Calculated properties

Within LDA, an isolated sheet of InSbTe₃ (space group C2/m, #12) (2-layer-thick film) is found to have a work function of 5.11 eV.
Ge₂Si₂TaTi(100) (space group C2, #5) (film 6.4 angstroms in thickness) was studied in PBEsol, where its work function equals 4.31 eV.
A sheet of HfSnSe2Te2 (space group Pm) (2 layers) was studied in LDA (remark: doubtful), where its work function equals 5.63 eV.
A (010) film of FeTe2 (about 9 Å thick, with S for the outermost Te) was studied in r2SCAN+rVV10 (remark: doubtful), where its work function equals 5.12 eV.
Al₂NbNi(100) (space group I-4m2, #119) (film 7.6 angstroms in thickness) was studied in PBEsol, where its work function equals 4.06 eV.
GeSiTi(100) (space group Fdd2, #43) (film 3.7 angstroms in thickness) was studied in r2SCAN, where its work function equals 4.00 eV.
Within PBEsol, the (101) surface of FeGe2 (space group I4/mcm) (7.5 Å film) (remark: not the ground state) is found to have a work function of 4.50 eV.
Within LDA, a (110) slab of Cu (~9 Å thick, outermost Cu replaced by Ni) is found to have a work function of 4.93 eV.
The (11-20) surface of TaNbC2 (space group P-6m2) (7.4 Å film) was studied in PBE, where its work function equals 4.07 eV.
In experiments on CuO (C2/c), the work function is 5.34 eV (photoemission). Within BLYP+U, CuO(101) (space group P4₂/mmc, #131) (film 7.6 angstroms in thickness) is found to have a work function of 5.47 eV.
The point defect As_Se in a sheet of SeSnTe (8.33% As-doped) was studied in r2SCAN (remark: doubtful), where its work function equals 5.04 eV.
Within PBE+D3(BJ), an isolated sheet of FeMn₂O₆ (space group Cmce, #64) (2-layer-thick film) (remark: not the ground state) is found to have a work function of 7.25 eV.